DFT results

1. cubic Li3Bi [Fm-3m]: PBEsol lowest optical phonon at the zone centre (negative if imaginary) 168.5 cm⁻¹
2. monoclinic ordered Zn0.5Cd0.25Hg0.25Te [Cm, #8]: PBEsol formation energy -0.3 eV/atom
3. Ti3W3Sb2 [R32]: LDA (remark: doubtful: it includes the strain energy of another functional's geometry) formation energy -0.2 eV/atom
4. NbWS2Se2 [P-6m2], +3% biaxial strain in the (0001) plane: PBE+D3(BJ) volume 20 Å³/atom
5. orthorhombic AgCu3O2 [Cmce, #64]: r²SCAN lattice constant a 5.786 Å, lattice constant b 6.834 Å, lattice constant c 8.625 Å, density 6.437 g/cm³, mean distance to the nearest neighbour 1.885 Å, shortest distance from O to its first shell of neighbours 1.824 Å
6. In3GaSb2Bi2 [Cm]: LDA (remark: doubtful) density of states within about 0.2 eV of the Fermi level 0.038 states/eV per atom
7. orthorhombic Sr2BiNbO6 [Pmm2, #25]: r2SCAN+rVV10 formation energy -2.6 eV/atom
8. cubic K3CoF6 [Fm-3m, #225], +3% isotropic strain within the (001) plane: rSCAN calculated band gap 1.0 eV
9. Sr3ZrTi2O9 [P4/mmm]: r²SCAN density 5.133 g/cm³, mean distance to the nearest neighbour 2.130 Å, lattice constant a 4.011 Å, lattice constant c 11.94 Å, mean distance from the Sr site to its 12 nearest neighbours 2.830 Å
10. trigonal AgSbBr4 [P3m1, #156]: LDA volume 29 Å³/atom
11. monoclinic NbWO5 [Pm, #6], pressure: 12 GPa: PET-MAD-S 1.6 (machine-learned potential) volume 12 Å³/atom
12. orthorhombic ordered Ta0.25Nb0.75N [Pmm2, #25], +3% axial strain in the [010] direction: PBE calculated band gap 0.4 eV
13. trigonal NiAl2 [P-3m1, #164], +1.5% isotropic strain within the (0001) plane: AM05 (remark: doubtful) mean Fermi velocity 5.774 10⁵ m/s
14. rhombohedral CdHgAsI [R3m, #160], +2.25% isotropic strain within the (11-20) plane: PBE (remark: doubtful) longest distance from I to its first shell of neighbours 3.416 Å
15. hexagonal TaW2MoS8 [P-6m2, #187], -1% isotropic strain within the (0001) plane: PBE+D3(BJ) strain normal to the (0001) plane 0.297 %
16. Ge2WCrTe6, sheet: PBEsol net magnetic moment 0.3 μB/atom